Calculated properties

- amorphous Ga-Zn-O with Ga:Zn = 1:1, O atom (bonded to 1 Ga and 3 Zn; 3.58 Å from the defect) at interstitial H (charge -1; as a hydroxyl; nearest metals Zn at 2.5 Å, Ga at 2.6 Å, Ga at 2.6 Å, Zn at 2.7 Å and Zn at 2.9 Å): r²SCAN (remark: such values missed their lab check; a learned potential made the glass; metals trap two of the electrons) ¹⁷O quadrupolar coupling constant C_Q -3.22 MHz, quadrupolar asymmetry parameter ηQ 0.60
- gaseous SiHI2, name: diiodosilyl radical: binary-encounter-Bethe (BEB) theory on G0W0 levels//ωB97X-D3(BJ) (remark: this method missed its lab check) peak value of the total electron ionisation cross-section Q_ion 15.2 Å²